DFT results

Q: What does ωB97M-V/SMD//B3LYP-D4 give for MoO2(OH)–OMoO2OH + H2O (aqueous Mo–O cleavage, MoO3 cluster model) (1 further explicit water, in pure water, hydrolysis) (remark: this method missed its lab check; includes the metal's uptake of water; the metal may hold too few waters; forms with a further bridge, which can be much lower, were left out)?
A: The electronic energy of the entrance-channel complex relative to the separated-reactant asymptote is -58.1 kJ mol⁻¹, the electronic energy of the transition state relative to the separated reactants (Mo-O breaks and 2 H transfers) is -11.7 kJ/mol and the electronic energy of the product complex relative to the isolated reactants is -29.7 kJ mol⁻¹.